Computed values

bulk InP (F-43m) in which 3.7% of the phosphorus sites are occupied by sulfur (impurity density 7.3×10²⁰ cm⁻³), periodic doping, neutral charge state, lattice vectors held at pristine r2SCAN+rVV10 values, SOC off by TASK on r2SCAN geometries (remark: not checked against measurements; the band is ill-defined at some k-points) => relative band velocity at E_F (doped/undoped, with the dopant-array band-folding correction) 0.98, spectral weight of the unfolded band at the Fermi surface 84 %, sulfur admixture in the band at the Fermi energy 6.2 %, projected weight of the undoped band on the atom to be replaced, at the Fermi surface 1.6 %
2H polytype of MoS2 (P63/mmc) with arsenic replacing 6.25% of the sulfur (2.3×10²¹ dopant atoms per cm³), ordered uncharged dopants in a bulk layered crystal, r2SCAN+rVV10-optimized lattice of the undoped material, spin-orbit effects ignored by LAK on r2SCAN+rVV10 geometries (remark: not checked against measurements; the band is ill-defined at some k-points; the mass is rough, as the band is strongly mixed) => relative band velocity at E_F (doped/undoped, with the dopant-array band-folding correction) 0.93